We ran PW91 on Pt3NiGeSi3 (Pm) and found that its atomic volume is 15.2 Å3/atom.